Calculated properties

Task: estimate the r2SCAN+rVV10 result for a single Ta adatom on Cu(100) under 1.5% of biaxial tension (remark: functionals disagree on its spin).
Answer: adatom–surface-atom exchange energy -1.506 eV